HSE predicts that a native O interstitial complexed with the H interstitial in baddeleyite-type hafnia (net spin 1 μB at charge 0 and 0 μB at charge -1) (remark: one charge is never the lowest (negative U); such barriers missed their lab check, and real ones can be far lower) has a classical electron-capture energy barrier from the crossing of the configuration-coordinate curves, initial charge 0 of 0.72 eV and an electron capture barrier from Marcus theory (initial charge state 0) of 0.99 eV.